First-principles data

initially bare MgO(100), after adsorbing 8.5 HF per nm², 1.41 nm² cell by r²SCAN+rVV10 (remark: a rebuilt layer, which a real surface needn't reach) → mean Bader charge per added hydrogen atom bonded to 1 O 0.61 e, mean H-O bond distance for added H coordinated to 1 O 0.969 Å